At the DFT (r2SCAN) level, a small hole polaron in lithiowodginite (LiTa3O8) shows a polaron self-trapping energy of 0.77 eV, a level position above the VBM of 2.18 eV, a strain energy of the distorted lattice of 1.41 eV and a migration barrier of 0.33 eV.
According to r2SCAN with HSE06 band edges, Pm replacing K in KHfS2F [#11] (remark: further charges may be stable) has a number of unpaired electrons outside 4f shells in charge state +2 of 0.00 and a number of unpaired electrons outside 4f shells in charge state +1 of 1.
At the DFT (r2SCAN) level, the (01-11) surface of LiYCu2P2 (lithium yttrium copper phosphide) [#164] (top layer Cu, then P) shows a work function of 3.92 eV.
At the r2SCAN+rVV10 with HSE06 band edges level, a Se vacancy in orthorhombic Bi2Se3 [#62] (4c site (0.22, 0.25, 0.3), most favorable growth conditions for this defect) (remark: further charges may be stable) shows a midgap formation energy of 0.31 eV.
At the DFT (r2SCAN) level, the Ca–Hf complex (Ca_Zr–Hf_Zr) in monoclinic ZrO2 [#14] (remark: the host may rearrange around Ca_Zr–Hf_Zr(0)) shows a charge-state transition level (0/2-) referenced to the VBM of 0.48 eV.
At the hybrid DFT (HSE06) level, a Cd-on-Se antisite defect in Mg2CdSe3 (magnesium cadmium selenide) [#9] (position 4a, x/a = 0.37, y/b = 0.09, z/c = 0.12) shows a charge-state transition level (+/0) referenced to the VBM of 1.94 eV and a charge-state transition level (+/0) under the CBM of 0.94 eV.
At the DFT (r2SCAN) level, intermetallic La4Pt2Bi(001) [#63] (top layer LaBi, then La) shows a work function of 2.86 eV.
According to r2SCAN+rVV10 with HSE06 band edges, Se vacancy in Ba2SiSe4 [P21/m] (site 4f at 0.01 0.51 0.28) (remark: further charges may be stable) has a charge-state transition level (2+/+) referenced to the VBM of 0.86 eV, a charge-state transition level (2+/+) under the CBM of 2.39 eV, a charge-state transition level (+/0) referenced to the VBM of 1.04 eV and a charge-state transition level (+/0) under the CBM of 2.21 eV.